First-principles data

r2SCAN molecular dynamics predicts that the recoil ejection of F from the surface of initially bare cubic TaN(100), then modified (N replaced by 3 F: 2.6 per nm²) (6.487 eV primary knock-on atom F in the topmost position, 1 F–Ta bond to the slab, directed along the normal toward vacuum, 0.77 nm² cell, 0 K, one simulation) (remark: the fragment may still share charge with the slab where its flight was stopped) has a force pulling the F back (at 6.93 fs) of 3.71 eV/Å, a force pulling the F back (at 15.22 fs) of 2.79 eV/Å, a force pulling the F back (at 23.66 fs) of 1.73 eV/Å, a force pulling the F back (at 35.86 fs) of 0.77 eV/Å and a force pulling the F back (at 49.9 fs) of 0.38 eV/Å.